Simulation summary

Ca$_{2}$CuAl$_{7}$ [P4mm] / LDA / V/N 18.8 Å³/atom
Ti$_{3}$S$_{2}$Se$_{4}$ [P$\bar{3}$m1] / PBEsol+DMFT / maximum PM-phase persistent d-shell moment 0.000 μ_B / highest instantaneous on-site magnetic moment of the d electrons 1.477 μ_B / quasiparticle mass enhancement 1/Z 1.052
RhCu$_{2}$Zn$_{4}$ [I4/mmm], on the lattice of RhPt2Zn4 / LAK / calculated band gap 0.00 eV
KAg$_{2}$RhF$_{6}$ [R$\bar{3}$] / LDA / V/N 14.1 Å³/atom
Ta$_{2}$NbIr [Fm$\bar{3}$m] / GW (G0W0@PBEsol) / calculated band gap 0.00 eV
wolframite-type NiMoO4 [P2/c], -2.4% uniaxial strain along [100] / r2SCAN (remark: not the ground state) / net magnetic moment μ 0.33 Bohr magnetons per atom
TeO3 [R-3c], -4.5% biaxial strain in the (11-20) plane, other dimensions held / r2SCAN (remark: without LO-TO splitting) / top zone-centre optical mode 906 cm^-1
YSc$_{3}$Ag$_{4}$ [Im$\bar{3}$m] / PBEsol / bulk modulus 86 GPa